tetragonal ordered Al<sub>0.5</sub>Ga<sub>0.5</sub>Te (P4/mmm, no. 123)
functional: hybrid DFT (HSE06)
remark: doubtful
mixing energy relative to GaTe and AlTe in the Fm-3m structure: -16.43 meV per atom

cubic ordered Al<sub>0.75</sub>Ga<sub>0.25</sub>Te (Pm-3m, no. 221)
functional: DFT (r2SCAN)
remark: doubtful
mixing energy relative to GaTe and AlTe in the Fm-3m structure: -7.512 meV per atom